Formula & Theory & Remark & Energy change on exchange with a surface atom [eV] \\
\hline
single Ru adatom on Cu(100) with 0.25 ML Sb substituted into the top layer & r²SCAN+rVV10 & the adatom is metastable, as it's lower once it enters or rearranges the surface; the added element's arrangement is assumed & -2.079 \\
single Ru adatom on W(110) with 0.25 ML Ga substituted into the top layer & r²SCAN+rVV10 & the added element's arrangement is assumed & -0.662 \\
a single Cu adatom on Mo(110) with Pt in a quarter of its top layer & r²SCAN+rVV10 & the added element's arrangement is assumed & -0.038 \\